First-principles data

## zinc-blende boron phosphide (F-43m), +1.5% biaxial strain in the (001) plane
PBEsol results
softest optical mode frequency at q = 0 (negative if unstable): 790.4 cm-1

## Sc2InAl2N5 (Immm)
SevenNet-l3i5 (machine-learned potential) results
softest optical mode frequency at q = 0 (negative if unstable): -174.1 cm-1

## Sr2Ag2AsSb (P-6m2)
PET-MAD-S 1.6 (machine-learned potential) results
softest optical mode frequency at q = 0 (negative if unstable): 40.00 cm-1

## In2GaAlSb4 (P3m1)
PET-MAD-S 1.6 (machine-learned potential) results
softest optical mode frequency at q = 0 (negative if unstable): 31.62 cm-1

## HgGeNAs (P3m1)
PBE results
softest optical mode frequency at q = 0 (negative if unstable): 45.99 cm-1

## Li2CdSnGa2 (R3m)
MACE-MPA-0 (machine-learned potential) results
softest optical mode frequency at q = 0 (negative if unstable): 45.51 cm-1

## In4As3P (P-43m), +1.6% biaxial strain in the (001) plane
PBE results
remark: doubtful: differences from other cells or methods may come from unequal k-meshes, smearings or other settings
softest optical mode frequency at q = 0 (negative if unstable): 51.76 cm-1

## WMoSe4 (P-6m2)
GFN1-xTB (tight binding) results
remark: doubtful: it relaxed to a cell whose proportions differ from the given one's by over 8%
softest optical mode frequency at q = 0 (negative if unstable): 20.26 cm-1